Calculated properties

| Crystal | Case | Functional | Remark | Result |
|---|---|---|---|---|
| gaseous CoI(CO)2⁺ | quartet, cation of: dicarbonyliodocobalt | ωB97X-D3(BJ) | a ground state's spin is unsure | d(Co–I) 2.404 Å; distance between the central Co atom and a coordinating C atom 2.027 Å; carbon–cobalt–carbon angle 146 °; θ_C-Co-I 107 ° |
| gaseous CoI(CO)2⁻ | doublet, anion of: dicarbonyliodocobalt | ωB97X-D3(BJ) | - | d(Co–I) 2.520 Å; distance between the central Co atom and a coordinating C atom 1.763 Å; carbon–cobalt–carbon angle 98 °; smallest angle between Co–C and Co–I bonds at the same Co atom 131 °; largest C–Co–I bond angle 132 ° |
| the gas-phase protolysis Co(tmeda)Cl2 + HI → Co(tmeda)ClI + HCl | tmeda: tetramethylethylenediamine | ωB97X-D3(BJ) | - | length of the newly formed Co–I bond in the first product 2.53 Å; MBO of the newly formed Co–I bond in product 1 0.91; net atomic charge of Co in the first product by Hirshfeld partitioning 0.23 e; H-Cl bond length in the second product (bond formed by the reaction) 1.28 Å; MBO of the newly formed H–Cl bond in product 2 0.99 |
| the gas-phase protolysis CoCp(CO)2 + HI → CoI(CO)2 + CpH | - | ωB97X-D3(BJ) | - | length of the newly formed Co–I bond in the first product 2.45 Å; MBO of the newly formed Co–I bond in product 1 0.97; net atomic charge of Co in the first product by Hirshfeld partitioning 0.12 e; H-C bond length in the second product (bond formed by the reaction) 1.11 Å; MBO of the newly formed H–C bond in product 2 0.92 |